Computed values

According to HSE06, C on O's site in YAG (Y3Al5O12) [Ia-3d] (remark: this charge state isn't settled) has a minimum C–O interatomic distance in charge state +6 of 1.24 Å and a C off-site displacement, q = +6 of 2.64 Å.